At the PBEsol level, a neutral vacancy on the Al sublattice (next to 2 Al) in Al4Ca5 (C2/m, No. 12) (Al-rich case, periodic cell with 36 atoms) shows a defect formation energy of 0.74 eV. According to SevenNet-0 (machine-learned potential), a neutral Al-on-Cu antisite defect in Al3CuRu2 (P4/mmm, No. 123) (relative to the pure elements, supercell of 24 atoms) has a defect formation energy of 0.22 eV.